Crystal, Space group, Method, Remark, Order–disorder temperature T_OD from a cluster expansion fitted to ML-potential energies and scaled to DFT [K], "Complete disordering temperature (MLIP-based cluster expansion, scaled to DFT) [K]"
PaIr3, Pm-3m, "PET-MAD scaled to r2SCAN, in a cluster expansion on structures that the potential relaxed and DFT didn't", or higher, 4000, 4000